Computed values

- copper scandium oxide Cu₃Sc₄O₈ (R-3m), Heᵢ: DFT (r2SCAN) binding energy of one added He atom -0.37 eV, volume that one added He atom takes up 0.9 Å³, change of the cell's net moment with one He atom added 0.00 μB
- SrLaInSeS3 (Pmc21): hybrid DFT (HSE06) theoretical band gap 2.44 eV
- potassium molybdenum oxide K₃Mo₄O₁₂ (C2/m): r2SCAN+U formation energy -2.11 eV/atom
- As₇Ni₇RhSSe₈ (P1): DFT (r2SCAN) (remark: the magnetic order is undecided) largest atomic moment 0.74 μB, lead of parallel spins over the best other order -7 meV per magnetic atom
- manganese vanadium oxide Mn₁₃V₂O₃₀ (R-3), pair: Mn V: PET-OMATPES, in a cluster expansion on structures that the potential relaxed and DFT didn't (remark: not scaled to DFT) ordering energy by a learned potential's cluster expansion, scaled to DFT 56 meV per atom
- AlBMgO₅Zn (201) (Pbam): DFT (PBEsol) (remark: may be polar) surface energy 1.25 J/m2
- Cr3Ru2CdGe (P4/nmm): DFT (r2SCAN) magnetic moment 0.14 μB/atom
- lutetium bismuth oxide LuBiO₄ (P2₁/c): HSE06+D3 magnetic moment 0.00 μB/atom
- half-Heusler PdSbSc: DFT (r2SCAN) density 7.11 g/cm³, energy above competing phases -202 meV/atom, cohesive energy 4.70 eV/atom
- praseodymium aluminum silicide PrAl₂Si₂ (P-3m1): DFT (r2SCAN) shear modulus 45 GPa, Young's modulus 113 GPa
- AsHf₄Te₇ (P3m1): DFT (r2SCAN) density 7.52 g/cm³, energy above competing phases 59 meV/atom, cohesive energy 4.60 eV/atom, states at Fermi level 0.23 per eV per atom
- scandium aluminate (P6₃/mmc): DFT (r2SCAN) formation energy -3.56 eV/atom
- CsAlSi (P4/nmm): r2SCAN+rVV10 formation energy -0.14 eV/atom
- nickel hafnium oxide NiHfO₃ (R-3): r2SCAN+U magnetic moment 0.00 μB/atom
- CN₅Zr₃ (R3m): DFT (r2SCAN) (remark: the magnetic order is undecided) magnetic moment 0.11 μB/atom
- F₂₇H₂₄Mg₈N₆RuTl₃ (P1): hybrid DFT (HSE06) theoretical band gap with spin-orbit coupling 4.00 eV, density 4.10 g/cm³, energy above competing phases 42 meV/atom
- Hf5Ti2N8 (Immm), compare: mixture: RPBE volume in RPBE 11.94 Å³ per atom, formation energy in RPBE -1.454 eV per atom
- thallium pyrovanadate (P-3m1): DFT (r2SCAN) density 7.21 g/cm³, energy above competing phases -16 meV/atom, cohesive energy 4.76 eV/atom [observed: Tl4V2O7 (phase not stated): density 8.21 g/cm³ (292 K)]
- BiLiO₆Te (P4₂nm): r2SCAN+rVV10 bulk modulus 130 GPa
- perovskite NaO₃W (100): DFT (PBEsol) surface energy 1.22 J/m2
- nickel rhodium oxide Ni₁₇Rh₂O₂₀ (P-1): DFT (r2SCAN) formation energy -1.10 eV/atom
- Ti-Mo-Tc compound Ti₃Mo₂Tc₂ (Cmcm), (101) surface plane: DFT (r2SCAN) surface energy 2.86 J/m2
- cobalt nickel silicide CoNiSi (Pmc2₁): DFT (r2SCAN) largest atomic moment 1.13 μB, magnetisation 0.00 T, size of the spin polarisation at Fermi level 0.00 %, lead of parallel spins over the best other order -7 meV per magnetic atom
- Hf5Ta2SnC6Sb (R3m): DFT (r2SCAN) volume 15.1 Å³/atom
- scandium indium aluminum oxide ScInAl₂O₆ (Pmc2₁): DFT (r2SCAN) magnetic moment 0.00 μB/atom
- LiGdHg7Zn7Se8S8 (Cm), (31-1) surface: r2SCAN+rVV10 surface energy 0.46 J/m2
- Ca3CdO4 (P4/nmm): r2SCAN+rVV10 volume 13.4 Å³/atom
- Fe-Co-Al compound FeCoAl₂ (P4/mmm): DFT (r2SCAN) largest atomic moment 1.73 μB, magnetisation 0.21 T, size of the spin polarisation at Fermi level 56 %
- CaO₄SiV (Pnma): DFT (r2SCAN) formation energy -2.98 eV/atom
- B₆Ba₂CaO₁₂ (R-3): DFT (r2SCAN) magnetic moment 0.00 μB/atom
- Mg2VB5 (R-3m), (0001) surface: RPBE adsorption energy of OH by RPBE -1.57 eV, adsorption energy of Cl by RPBE -1.61 eV, adsorption energy of Cl less that of OH by RPBE -0.04 eV
- IrPd₂SbTe₂ (013) (Pnma): DFT (PBEsol) work function 4.75 eV